DFT results

When O vacancy in SrSnTeO6 (space group P312) is calculated with DD-RSH-CAM (remark: further charges may be stable), the transition level ε(+/2+) measured from the VBM is 3.55 eV, the transition level ε(+/2+) measured down from the CBM is 3.09 eV, the transition level ε(0/+) measured from the VBM is 3.91 eV and the transition level ε(0/+) measured down from the CBM is 2.73 eV.
We ran r2SCAN with HSE06 band edges on holmium substituting for gallium in ordered Ga0.25Al0.75N (space group Pm, no. 6) (remark: 4f levels left out) and found that its transition level ε(0/+) measured from the VBM is 0.38 eV and its transition level ε(0/+) measured down from the CBM is 4.55 eV.
We ran r²SCAN on the gallium-titanium pair (Ga_Mg–Ti_Mg) in rock salt magnesia and found that its transition level ε(2+/3+) measured from the VBM is 2.13 eV, its transition level ε(+/2+) measured from the VBM is 3.81 eV and its transition level ε(-/+) measured from the VBM is 4.75 eV.
When nitrogen substituting for sulfur in Cu2CdSiTe2S2 (space group Fmm2, no. 42) is calculated with HSE, the transition level ε(-/0) measured from the VBM is 0.05 eV and the transition level ε(-/0) measured down from the CBM is 1.12 eV.
We ran HSE on nitrogen substituting for oxygen in AgNb(PO4)2 (space group C2/m, no. 12) (crystallographic position 8j, x/a = 0.08, y/b = 0.26, z/c = 0.67) (remark: further charges may be stable) and found that its transition level ε(-/0) measured from the VBM is 0.65 eV and its transition level ε(-/0) measured down from the CBM is 2.35 eV.
When a native cadmium interstitial in ordered Mg0.5Cd0.5Se (space group P3m1, no. 156) is calculated with HSE (remark: further charges may be stable), the transition level ε(+/2+) measured from the VBM is 1.73 eV, the transition level ε(+/2+) measured down from the CBM is 0.63 eV, the transition level ε(0/+) measured from the VBM is 1.96 eV and the transition level ε(0/+) measured down from the CBM is 0.40 eV.
We ran r2SCAN with HSE06 band edges on Ge vacancy in Dy3AgGeS7 (space group P63) (remark: further charges may be stable; 4f levels left out) and found that its transition level ε(0/2+) measured from the VBM is 1.11 eV, its transition level ε(0/2+) measured down from the CBM is 1.81 eV, its transition level ε(2-/0) measured from the VBM is 1.32 eV, its transition level ε(2-/0) measured down from the CBM is 1.60 eV, its transition level ε(4-/2-) measured from the VBM is 1.68 eV and its transition level ε(4-/2-) measured down from the CBM is 1.24 eV.
We ran r2SCAN+rVV10 with HSE06 band edges on a tellurium monovacancy in scandium sesquitelluride (Sc2Te3) (space group Fddd, no. 70) (Wyckoff site 32h, x = 0.12, y = 0.37, z = 0.54) (remark: further charges may be stable) and found that its transition level ε(+/2+) measured from the VBM is 0.56 eV, its transition level ε(+/2+) measured down from the CBM is 0.04 eV, its transition level ε(0/+) measured from the VBM is 0.59 eV and its transition level ε(0/+) measured down from the CBM is 0.01 eV.